First-principles data

[harmonic transition-state theory on r2SCAN+rVV10//rev-vdW-DF2] elementary step CH₃OH* ⟶ CH₃O* + H* on a Rh(211) surface precovered with hexafluoroacetylacetonate at 1.7 nm⁻², 1.78 nm² cell, hfac: hexafluoroacetylacetonate (remark: the same calculation in rev-vdW-DF2 missed its lab check on clean surfaces' barriers; the layer has a lower arrangement that the search missed; the search may have missed a lower arrangement of the layer; any barrier to entering the layer is left out; the slab's lower magnetic state isn't used): log10 of the reaction probability per collision from the gas (300 °C, if the layer doesn't block it) = -0.3
[DFT-r2SCAN] TaN (Fm3̄m), free-standing 1.02 nm diameter [110] nanowire, 24 atoms/cell, cell formula Ta₁₂N₁₂ (remark: magnetic here, unlike the bulk, perhaps spuriously; another spin state competes): density of states at the Fermi level = 0.137 states/(eV atom)
[DD-RSH-CAM] zircon-type ZrSiO₄, Be_Zr (remark: a charge may not be stable): zero phonon line (electron capture at charge -1) = 5.39 eV, relaxation energy (electron capture at charge -1) = 1.62 eV, mean phonon energy (electron capture at charge -1) = 84 meV, lower bound on the Huang Rhys factor (electron capture at charge -1) = 19.4, classical barrier to nonradiative capture (electron capture at charge -1) = 2.19 eV, emission peak if radiative (electron capture at charge -1) = 3.77 eV
[rev-vdW-DF2] H/Si₀.₅Ge₀.₅(100)-(2×1) with two H per dimer (one on each atom), band of the bend of SiH bonded to three Ge (2 modes per cell) at the reacting site before the step Si-H* + HfCl4 → Si-HfCl3* + HCl, slab model with a cell area of 1.2 nm² (remark: not checked against measurements; one random arrangement of the alloy): infrared intensity (per cell, field normal to the surface) = 0.3 km/mol
[DFT-r2SCAN] amorphous ternary oxide containing indium and gallium in a mole ratio of 3 to 1, O atom (bonded to 3 In and 1 Ga; 2.68 Å from the defect) at an O vacancy holding one H (charge +1; as H on metal; the missing O was bonded to 3 In and 1 Ga; nearest metals Ga at 2.0 Å, In at 2.1 Å, In at 2.2 Å, In at 2.4 Å and In at 3.6 Å) (remark: such values missed their lab check; a learned potential made the glass): quadrupole coupling C_Q of ¹⁷O = -2.02 MHz, field-gradient asymmetry η = 0.69
[r2SCAN+rVV10] parallel bilayer GaS sliding from the AbbA BccB to the AbbA CaaC configuration, biaxial strain of +4%, stacking sequence read from the bottom up, capital letters denote anions (remark: not checked against measurements): 2D elastic constant C11 of one layer = 72.1 N/m, 2D elastic constant C12 of one layer = 13.5 N/m
[LC-ωPBE-D3(BJ)/SMD//B3LYP-D4] the aqueous cleavage of the Si-O bond of Si(OH)2-O in the ring Si(OH)2O(SiH2O) (a cluster model of strained SiO2) by H2F3⁻, 3 further explicit waters, etchant at 1 mol/L, associative path (remark: this method missed its lab check): Gibbs energy of the reactant complex relative to the separated reactants (25 °C) = 9.2 kJ/mol, Gibbs energy of the first transition state relative to the separated reactants (Si-F forms, 25 °C) = 30.3 kJ/mol, Gibbs energy of the intermediate relative to the separated reactants (adduct, 25 °C) = -20.7 kJ/mol, Gibbs energy of the product complex relative to the separated reactants (25 °C) = -103.2 kJ/mol
[harmonic transition-state theory on optB88-vdW//rev-vdW-DF2] breakdown of OCHCC(O)O already adsorbed on iridium (100) into CC(O)O* and HCO* (remark: the same calculation in rev-vdW-DF2 missed its lab check on barriers): log10 of the forward rate constant in s⁻¹ (200 °C) = 1.8, log10 of the forward rate constant in s⁻¹ (300 °C) = 3.8, log10 of the forward rate constant in s⁻¹ (400 °C) = 5.2, log10 of the backward rate constant in s⁻¹ (300 °C, per site at unit coverages) = 4.9
[DFT-r2SCAN] non-crystalline InGaZnO₄ formed by cooling at 3 kelvin per picosecond, Zn atom (bonded to 4 O; to 5 O without the defect; 2.20 Å from the defect) at an O vacancy holding two H (charge +2; as one H on metal and a hydroxyl; the missing O was bonded to 2 In and 2 Zn; nearest metals In at 2.1 Å, In at 2.1 Å, Zn at 2.2 Å, Zn at 2.5 Å and Ga at 3.4 Å) (remark: such values missed their lab check; a learned potential made the glass): quadrupole coupling C_Q of ⁶⁷Zn = 29.1 MHz, field-gradient asymmetry η = 0.50
[r2SCAN ΔSCF on r2SCAN+rVV10 geometries] bare, unpassivated (101) surface of the anatase polymorph of TiO₂, N atom (bonded to H and 2 C; donating an H bond to O) of intact adsorbed pyrrole, θ = 0.86 nm⁻²: core-level N 1s binding energy (from the vacuum level of the adsorbate-free surface, calibrated to one measured line) = 405.43 eV
[r2SCAN+rVV10] HfO₂(1̄11) (monoclinic, fluorinated, F coverage 18.3 nm⁻²), surface Hf atom (bonded to 4 F and 4 O; 2.2 Å below the adsorbate-free surface's top heavy atom) beside intact adsorbed AsH3, θ = 0.76 nm⁻² (remark: the surface is metastable, as it has a lower form; a bond of the surface opens): shortest bond length Hf-F = 1.90 Å, longest bond length Hf-F = 2.22 Å, shortest bond length Hf-O = 2.10 Å, longest bond length Hf-O = 2.40 Å
[HSE06 (relaxed in HSE06)] O_i in amorphous In₂O₃, where, in charge state 0, a peroxide bond joins an O with 2.21 and 2.42 Å bonds to In and an O with 2.25, 2.32 and 2.56 Å bonds to In (remark: a learned potential made the glass; not checked against measurements, and a related check on crystals missed; one site in one model): transition level below conduction band (0/-1) = 0.70 eV, transition level below conduction band (-1/-2) = 1.03 eV, transition level above valence band (0/-2) = 1.09 eV, transition level above valence band (0/-1) = 1.25 eV, transition level above valence band (-1/-2) = 0.92 eV
[DFT-PBEsol] bare GaN(101̄0) surface with no adsorbates, band of the antisymmetric Ga-N stretch of N bonded to three Ga and Mo (the highest in wavenumber of 3 such; one mode per cell) at the reacting site after the step MoO2Cl2 → MoO2Cl* + Cl*, slab model with a cell area of 1.0 nm² (remark: the product may have lower forms): harmonic wavenumber = 583 cm-1
[DFT-r2SCAN] interstitial hydrogen in amorphous indium gallium tin oxide (In:Ga:Sn = 4:1:1) (remark: a learned potential made the glass; not checked against measurements): standard deviation over sites of the lowest single-hop barrier (charge +1, the proton moves to another O) = 0.33 eV
[r2SCAN on r2SCAN+rVV10 geometries] clean Mo(110) surface, Ti atom (in C4H12N2Ti; bonded to 2 N, and to 2 Mo of the surface) of the adsorbed product of the step Ti(NMe2)3* → Ti(NMe2)2* + NMe2* (earlier: Ti(NMe2)4 dissociates at its bond to NMe2), θ = 0.89 nm⁻² (remark: the product may have lower forms): Bader charge of Ti (ground state) = 1.42 e, Bader charge of Ti (with the core hole, counting its charge) = 1.03 e, local spin moment of Ti (ground state) = 0.00 μB, local spin moment of Ti (with the core hole) = 1.98 μB, adsorbate's gain of Bader electrons with the core hole (which overstates the charge transfer) = 1.28
[r2SCAN+rVV10 on rev-vdW-DF2 geometries] bare Cu(100) surface, ordered monolayer of C6H6O (R-OH → RO* + ½ H2, R = phenyl), 3.94 molecules/nm², 2 per cell (remark: this kind of calculation missed its lab check; such changes were mostly too negative): change in work function on coating = -0.55 eV